At the Boltzmann equation in r2SCAN+U level, W2SrO6 in C2/m (remark: without scattering by spins) shows a ratio of maximum to minimum directional lattice thermal conductivity at 300 K from the Boltzmann transport equation with r2SCAN+U of 1.94, a lowest directional κ_L at 300 K (r2SCAN+U, phonon BTE) of 2.98 W/(m K), an orientation-averaged phonon thermal conductivity at T = 300 K from r²SCAN+U Boltzmann transport calculations of 4.67 W/(m K) and an orientationally averaged lattice contribution to the thermal conductivity for a crystallite size of 50 nm at 300 K (DFT+U, r2SCAN functional) of 3.0 W/(m K).

According to Boltzmann equation in r2SCAN+U, NiV2O6 in C2/c (remark: without scattering by spins) has a ratio of maximum to minimum directional lattice thermal conductivity at 300 K from the Boltzmann transport equation with r2SCAN+U of 1.82, a lowest directional κ_L at 300 K (r2SCAN+U, phonon BTE) of 2.50 W/(m K), an orientation-averaged phonon thermal conductivity at T = 300 K from r²SCAN+U Boltzmann transport calculations of 3.37 W/(m K) and an orientationally averaged lattice contribution to the thermal conductivity for a crystallite size of 20 nm at 300 K (DFT+U, r2SCAN functional) of 2.2 W/(m K).

At the Boltzmann equation in r2SCAN+U level, V3Ca2O8 in C2/m (remark: without scattering by spins) shows a ratio of maximum to minimum directional lattice thermal conductivity at 300 K from the Boltzmann transport equation with r2SCAN+U of 1.16, a lowest directional κ_L at 300 K (r2SCAN+U, phonon BTE) of 5.49 W/(m K) and an isotropically averaged lattice contribution to the thermal conductivity at 300 K (DFT+U, r2SCAN functional) of 5.79 W/(m K).

At the Boltzmann equation in r2SCAN+U level, manganese aluminate (MnAl2O4) in Pnma (remark: without scattering by spins) shows a ratio of maximum to minimum directional lattice thermal conductivity at 300 K from the Boltzmann transport equation with r2SCAN+U of 2.10, a lattice thermal conductivity along the least conductive direction at 300 K (r2SCAN+U) of 4.60 W/(m K) and an orientation-averaged phonon thermal conductivity at T = 300 K from r²SCAN+U Boltzmann transport calculations of 7.91 W/(m K).